DFT results

Compound  Space group  Case  Functional  Remark  Isotropic component of the aluminum-27 hyperfine interaction [MHz]  Axial part b of the aluminum-27 hyperfine interaction (A∥ = A$_{iso}$ + 2b) [MHz]
2H-AlN  -  hafnium–nitrogen defect pair (Hf$_{Al}$–N$_{i}$), charge +1, spin 1/2, about C1 symmetry, nucleus: Al with 4 N at 1.85 to 1.87 Å, 2.75 Å from the atom with the most spin  r2SCAN on HSE06 geometries  the isotropic part lacks core polarization  58.7  7.15
theta-Al2O3  C2/m  Si on Al's site next to Si on Al's site, charge -1, spin 1/2, on the Al site with 4 O at a mean 1.77 Å and the Al site with 6 O at a mean 1.93 Å, about Cs symmetry, nucleus: Al with 6 O at 1.84 to 1.98 Å, 3.23 Å from the atom with the most spin, mean of 2 alike  DFT-HSE06  this charge is never the stable one; the isotropic part lacks core polarization  41.7  2.65